At the PBEsol+DMFT level, RhCo7 (Fm-3m) shows a calculated band gap of 0.0 eV. According to PBEsol, TiMoGeC3 (P3m1) (-1.6% biaxial strain in the (0001) plane) has a lowest zone-center optical phonon frequency (negative if imaginary) of 58.47 1/cm. According to HSEsol, InTi2 (#63) has an average volume per atom of 18 Å3/atom. According to r²SCAN, Al6Co4NbTa (#139) (at the lattice parameters of TaNbRh4Al6) (remark: without LO-TO splitting) has a top zone-centre optical mode of 350 1/cm. At the GFN1-xTB (tight binding) level, wurtzite SiGe (#186) (+2.4% biaxial strain in (0001), no Poisson relaxation) shows a strain energy of 14.09 meV atom⁻¹ and an average in-plane stress (tensile positive) of 3.778 GPa. At the HSE06 level, AlIn3PAs3 (#25) (under an applied pressure of 1 GPa) shows a calculated band gap of 1.1 eV. At the optB86b-vdW level, SnSi2 (#74) (under an applied pressure of 1 GPa) shows a density of states N(E) averaged over approximately E_F ± 0.2 eV of 0.115 states/eV per atom. According to MACE-MPA-0 (machine-learned potential), PdSr2 (#225) has a lowest zone-center optical phonon frequency (negative if imaginary) of 92.10 1/cm.